K2CuBi intermetallic [No. 63]; r2SCAN+rVV10; mean atomic volume: 33 Å³/atom